crystal  case  functional  remark  Fermi-contact hyperfine coupling a for silicon-29 [MHz]  ²⁹Si anisotropic hyperfine parameter b (with A∥ = a + 2b) [MHz]
diamond cubic Si  substitutional cadmium, charge +1, spin 3/2, about Td symmetry, nucleus: Si with 3 Si at 2.33 Å and 1 Cd at 2.58 Å, 2.58 Å from the atom with the most spin, mean of 4 alike  DFT-HSE06  the isotropic part lacks core polarization  -17.7  -12.2